Calculations on the band of the scissor of CH2 bonded to C and N (mixed with the antisymmetric deformation of CH3 bonded to N; 2 modes per cell) at the reacting site after the step N-H* + Hf(NEtMe)4 → N-Hf(NEtMe)3* + HNEtMe on β-Si3N4(0001) with surface densities of 6.0 nm⁻² for NH2 and 6.0 nm⁻² for NH (1.5 nm² per periodic cell) with r²SCAN+rVV10 (remark: the product may have lower forms) yield a contrib. of named motion to band of 49 %.
Calculations on the band of the wag of SiH2 bonded to two Si (mixed with the twist of SiH2 bonded to two Si; one mode per cell) at the reacting site after the step Si2H6(g) → Si2H5* + H* (at the two atoms of one dimer (bare Si and bare Si)) on bare silicon (001) surface with a 2×1 reconstruction (2.4 nm² per periodic cell) with r²SCAN+rVV10 (remark: the product may have lower forms) yield a contrib. of named motion to band of 50 %.